DFT results

ordered Fe<sub>2</sub>Rb<sub>0.5</sub>K<sub>0.5</sub>Se<sub>2</sub> (P4/nmm, No. 129), 2/2 SL; HSE06; magnetic moment 1.4 μB per atom
Ag<sub>2</sub>AlFeS<sub>4</sub> (I-4, No. 82); HSE06; magnetic moment 0.6 μB per atom
FeCo<sub>2</sub>Pt<sub>2</sub>Pd<sub>3</sub> (P4/nmm, No. 129), 2/2 SL; LDA; magnetic moment 1.0 μB per atom
Fe<sub>2</sub>CuCo<sub>2</sub>NiGa<sub>2</sub> (P-4m2, No. 115); rev-vdW-DF2; magnetic moment 0.9 μB per atom